{"compound": "Pu7PBr12", "space_group": "R-3", "method": "r²SCAN+U", "mean atoms-in-molecules (AIM) charge on Pu [e]": 1.53, "mean atoms-in-molecules (AIM) charge on P [e]": -1.92, "mean atoms-in-molecules (AIM) charge on Br [e]": -0.73}
{"compound": "Li2ZnI4", "space_group": "Pnma", "method": "r²SCAN+rVV10", "mean atoms-in-molecules (AIM) charge on Li [e]": 0.91, "mean atoms-in-molecules (AIM) charge on Zn [e]": 0.82, "mean atoms-in-molecules (AIM) charge on I [e]": -0.66}
{"compound": "orthorhombic Sn6CoY2", "space_group": "Cmmm", "method": "r2SCAN", "mean atoms-in-molecules (AIM) charge on Y [e]": 1.56, "mean atoms-in-molecules (AIM) charge on Co [e]": -0.50, "mean atoms-in-molecules (AIM) charge on Sn [e]": -0.44}
{"compound": "monoclinic CdPbI4", "space_group": "C2/m", "method": "r²SCAN+rVV10", "mean atoms-in-molecules (AIM) charge on Pb [e]": 0.99, "mean atoms-in-molecules (AIM) charge on Cd [e]": 0.91, "mean atoms-in-molecules (AIM) charge on I [e]": -0.47}
{"compound": "cubic CuFeZr2", "space_group": "Fm-3m", "method": "r2SCAN", "mean atoms-in-molecules (AIM) charge on Zr [e]": 1.26, "mean atoms-in-molecules (AIM) charge on Fe [e]": -1.36, "mean atoms-in-molecules (AIM) charge on Cu [e]": -1.16}
{"compound": "TlIF6", "space_group": "R-3m", "method": "r2SCAN", "mean atoms-in-molecules (AIM) charge on Tl [e]": 0.95, "mean atoms-in-molecules (AIM) charge on I [e]": 3.10, "mean atoms-in-molecules (AIM) charge on F [e]": -0.67}
{"compound": "Rh3Sb", "space_group": "P63/mmc", "method": "r2SCAN", "mean atoms-in-molecules (AIM) charge on Rh [e]": -0.23, "mean atoms-in-molecules (AIM) charge on Sb [e]": 0.69}
{"compound": "orthorhombic Rh3Mn", "space_group": "Cmmm", "method": "r2SCAN", "mean atoms-in-molecules (AIM) charge on Mn [e]": 0.84, "mean atoms-in-molecules (AIM) charge on Rh [e]": -0.28}
{"compound": "orthorhombic AgCs2Cl2F2", "space_group": "Cmce", "method": "r²SCAN+rVV10", "mean atoms-in-molecules (AIM) charge on Cs [e]": 0.88, "mean atoms-in-molecules (AIM) charge on Ag [e]": 1.03, "mean atoms-in-molecules (AIM) charge on Cl [e]": -0.65, "mean atoms-in-molecules (AIM) charge on F [e]": -0.74}
{"compound": "tetragonal Ga4CuIr3", "space_group": "I4/mmm", "method": "r2SCAN", "mean atoms-in-molecules (AIM) charge on Ir [e]": -0.98, "mean atoms-in-molecules (AIM) charge on Cu [e]": 0.05, "mean atoms-in-molecules (AIM) charge on Ga [e]": 0.72}
{"compound": "monoclinic NbTa2U3C6", "space_group": "C2/m", "method": "r2SCAN", "mean atoms-in-molecules (AIM) charge on U [e]": 1.70, "mean atoms-in-molecules (AIM) charge on Ta [e]": 2.00, "mean atoms-in-molecules (AIM) charge on Nb [e]": 1.83, "mean atoms-in-molecules (AIM) charge on C [e]": -1.82}
{"compound": "orthorhombic RuNiFeNb", "space_group": "Pmmm", "method": "r2SCAN", "mean atoms-in-molecules (AIM) charge on Nb [e]": 1.19, "mean atoms-in-molecules (AIM) charge on Fe [e]": 0.12, "mean atoms-in-molecules (AIM) charge on Ni [e]": -0.50, "mean atoms-in-molecules (AIM) charge on Ru [e]": -0.81}
{"compound": "Y4Pt2Ga5", "space_group": "P2/m", "method": "r2SCAN", "mean atoms-in-molecules (AIM) charge on Y [e]": 1.65, "mean atoms-in-molecules (AIM) charge on Pt [e]": -1.62, "mean atoms-in-molecules (AIM) charge on Ga [e]": -0.67}
{"compound": "Ca3Ga2Bi4", "space_group": "C2/c", "method": "r²SCAN+rVV10", "mean atoms-in-molecules (AIM) charge on Ca [e]": 1.40, "mean atoms-in-molecules (AIM) charge on Ga [e]": 0.23, "mean atoms-in-molecules (AIM) charge on Bi [e]": -1.16}
{"compound": "cubic La2CaSe4", "space_group": "Fd-3m", "method": "r²SCAN+rVV10", "mean atoms-in-molecules (AIM) charge on Ca [e]": 1.54, "mean atoms-in-molecules (AIM) charge on La [e]": 1.87, "mean atoms-in-molecules (AIM) charge on Se [e]": -1.32}
{"compound": "rhombohedral LiRbB2Br8", "space_group": "R-3", "method": "r²SCAN+rVV10", "mean atoms-in-molecules (AIM) charge on Rb [e]": 0.87, "mean atoms-in-molecules (AIM) charge on Li [e]": 0.92, "mean atoms-in-molecules (AIM) charge on B [e]": 1.51, "mean atoms-in-molecules (AIM) charge on Br [e]": -0.60}
{"compound": "cubic AuMgGe", "space_group": "F-43m", "method": "r2SCAN", "mean atoms-in-molecules (AIM) charge on Mg [e]": 1.62, "mean atoms-in-molecules (AIM) charge on Au [e]": -1.54, "mean atoms-in-molecules (AIM) charge on Ge [e]": -0.08}
{"compound": "hexagonal Hg4OF6", "space_group": "P6_3mc", "method": "r2SCAN", "mean atoms-in-molecules (AIM) charge on Hg [e]": 1.28, "mean atoms-in-molecules (AIM) charge on O [e]": -0.89, "mean atoms-in-molecules (AIM) charge on F [e]": -0.70}
{"compound": "monoclinic C10H15N5O4", "space_group": "P2_1", "method": "r²SCAN+rVV10", "mean atoms-in-molecules (AIM) charge on C [e]": 0.73, "mean atoms-in-molecules (AIM) charge on H [e]": 0.27, "mean atoms-in-molecules (AIM) charge on O [e]": -1.20, "mean atoms-in-molecules (AIM) charge on N [e]": -1.32}
{"compound": "NbNi7As2", "space_group": "I4/mmm", "method": "r2SCAN", "mean atoms-in-molecules (AIM) charge on Nb [e]": 1.27, "mean atoms-in-molecules (AIM) charge on Ni [e]": -0.10, "mean atoms-in-molecules (AIM) charge on As [e]": -0.29}
{"compound": "trigonal Zn2Au6Mg", "space_group": "P-3m1", "method": "r2SCAN", "mean atoms-in-molecules (AIM) charge on Mg [e]": 1.64, "mean atoms-in-molecules (AIM) charge on Au [e]": -0.48, "mean atoms-in-molecules (AIM) charge on Zn [e]": 0.63}
{"compound": "HfPd2Zn", "space_group": "I4/mmm", "method": "r2SCAN", "mean atoms-in-molecules (AIM) charge on Hf [e]": 1.72, "mean atoms-in-molecules (AIM) charge on Pd [e]": -0.87, "mean atoms-in-molecules (AIM) charge on Zn [e]": 0.03}
{"compound": "anti-Ruddlesden-Popper Ca4Sb2O", "space_group": "I4/mmm", "method": "r²SCAN+rVV10", "mean atoms-in-molecules (AIM) charge on Ca [e]": 1.42, "mean atoms-in-molecules (AIM) charge on Sb [e]": -2.07, "mean atoms-in-molecules (AIM) charge on O [e]": -1.55}
{"compound": "orthorhombic AgCu7", "space_group": "Pmmm", "method": "r2SCAN", "mean atoms-in-molecules (AIM) charge on Cu [e]": 0.02, "mean atoms-in-molecules (AIM) charge on Ag [e]": -0.13}
{"compound": "monoclinic Zn2Ba3Si4", "space_group": "C2/m", "method": "r2SCAN", "mean atoms-in-molecules (AIM) charge on Ba [e]": 1.21, "mean atoms-in-molecules (AIM) charge on Zn [e]": -0.17, "mean atoms-in-molecules (AIM) charge on Si [e]": -0.82}
{"compound": "tetragonal Sn3AuTe2", "space_group": "I4/mmm", "method": "r²SCAN+rVV10", "mean atoms-in-molecules (AIM) charge on Au [e]": -0.76, "mean atoms-in-molecules (AIM) charge on Sn [e]": 0.68, "mean atoms-in-molecules (AIM) charge on Te [e]": -0.63}
{"compound": "trigonal Ru2CoSr3O9", "space_group": "P-3m1", "method": "r²SCAN+U", "mean atoms-in-molecules (AIM) charge on Sr [e]": 1.65, "mean atoms-in-molecules (AIM) charge on Co [e]": 1.51, "mean atoms-in-molecules (AIM) charge on Ru [e]": 2.10, "mean atoms-in-molecules (AIM) charge on O [e]": -1.18}
{"compound": "LaY4Te6", "space_group": "Cmcm", "method": "r²SCAN+rVV10", "mean atoms-in-molecules (AIM) charge on La [e]": 1.70, "mean atoms-in-molecules (AIM) charge on Y [e]": 1.69, "mean atoms-in-molecules (AIM) charge on Te [e]": -1.41}
{"compound": "tetragonal ZnPt2PdMg2Sc2", "space_group": "P-4m2", "method": "r2SCAN", "mean atoms-in-molecules (AIM) charge on Sc [e]": 1.62, "mean atoms-in-molecules (AIM) charge on Mg [e]": 1.59, "mean atoms-in-molecules (AIM) charge on Pd [e]": -1.24, "mean atoms-in-molecules (AIM) charge on Pt [e]": -2.22, "mean atoms-in-molecules (AIM) charge on Zn [e]": -0.74}
{"compound": "Sr3Fe2TiO9", "space_group": "P-3m1", "method": "r²SCAN+U", "mean atoms-in-molecules (AIM) charge on Sr [e]": 1.63, "mean atoms-in-molecules (AIM) charge on Fe [e]": 1.97, "mean atoms-in-molecules (AIM) charge on Ti [e]": 2.35, "mean atoms-in-molecules (AIM) charge on O [e]": -1.24}
{"compound": "monoclinic CdPb2O2F2", "space_group": "C2/m", "method": "r²SCAN+rVV10", "mean atoms-in-molecules (AIM) charge on Pb [e]": 1.34, "mean atoms-in-molecules (AIM) charge on Cd [e]": 1.37, "mean atoms-in-molecules (AIM) charge on O [e]": -1.22, "mean atoms-in-molecules (AIM) charge on F [e]": -0.81}
{"compound": "monoclinic Eu2KSi4O10F", "space_group": "P2_1/c", "method": "r2SCAN", "mean atoms-in-molecules (AIM) charge on K [e]": 0.89, "mean atoms-in-molecules (AIM) charge on Eu [e]": 1.66, "mean atoms-in-molecules (AIM) charge on Si [e]": 3.33, "mean atoms-in-molecules (AIM) charge on O [e]": -1.67, "mean atoms-in-molecules (AIM) charge on F [e]": -0.84}